Q: What does MACE-MPA-0 (machine-learned potential) give for a (11-20)-oriented surface of ZnSnN2 (zinc tin nitride) [R3m, #160] (slab thickness = 5.1 Å)?
A: The surface energy γ is 1.21 J/m^2.

Task: estimate the PBE+U result for a (010)-oriented surface of TiSiO4 (titanium orthosilicate) [Cmmm, #65] (slab thickness = 6.2 Å) (remark: doubtful: it includes the strain energy of another functional's geometry).
Answer: surface energy γ 0.85 J/m^2

Task: estimate the SevenNet-0 (machine-learned potential) result for the (010) surface of SiO2 [Cc] (8.8 Å film).
Answer: surface energy γ 1.67 J/m^2
Experiment gives SiO2 (phase not stated) a mean surface energy of 0.307 J/m² (silica).

Task: estimate the DFT-PBE result for a MgO2Zn(001) slab [I41/amd, #141] (slab thickness = 4.3 Å).
Answer: surface energy γ 0.71 J/m^2

Q: What does DFT (LDA) give for the (110) surface of CuInTe2 [I-42d] (8.7 Å film) (remark: doubtful: it includes the strain energy of another functional's geometry)?
A: The surface energy γ is 0.45 J/m^2.

Task: estimate the DFT-PBEsol result for the (11-20) surface of WC-type NbN [P-6m2] (10.3 Å film).
Answer: surface energy γ 3.21 J/m^2

Q: What does MACE-MPA-0 (machine-learned potential) give for an AlN2Sc(11-20) slab [R-3m, #166] (slab thickness = 4.5 Å)?
A: The surface energy γ is 2.58 J/m^2.

Task: estimate the DFT-PBE result for an AuCoMoTi(110) slab [P4mm, #99] (slab thickness = 6.7 Å).
Answer: surface energy γ 1.79 J/m^2

Task: estimate the DFT-PBEsol result for a L21 Mn2SiV(110) slab (slab thickness = 4.0 Å) (remark: doubtful).
Answer: surface energy γ 2.84 J/m^2

Task: estimate the DFT-PBE result for a GePd2Si(100) slab [Pmn21, #31] (slab thickness = 3.4 Å).
Answer: surface energy γ 1.01 J/m^2

Task: estimate the DFT-PBE result for a rutile-type rhodium dioxide(100) slab (slab thickness = 4.5 Å) (remark: doubtful: it includes the strain energy of another functional's geometry).
Answer: surface energy γ 1.36 J/m^2

Task: estimate the DFT-PBE result for the (100) surface of PdNiSi2 [Pmn21] (6.8 Å film) (remark: doubtful: it includes the strain energy of another functional's geometry).
Answer: surface energy γ 1.54 J/m^2